First-principles data

| Crystal | System | Method | Remark | Defect relaxation volume [Å3] | Formation energy sensitivity to equibiaxial tensile strain in the (111) plane, ∂E_form/∂ε [meV/%] | Strain derivative of the defect formation energy under uniaxial tension along [100] [meV/%] |
|---|---|---|---|---|---|---|
| Rh | substitutional Ag atom | r²SCAN | the same calculation in PBEsol missed its lab check | 3.1 | -80 | -21 |